[DFT-LDA] orthorhombic Mn₂FePb₃ [Cmmm]: isotropic Poisson ratio (VRH) = 0.276, aggregate compressional wave velocity VP = 4.012 km/s, isotropic aggregate VS = 2.232 km/s, Debye temperature (elastic) = 280.1 K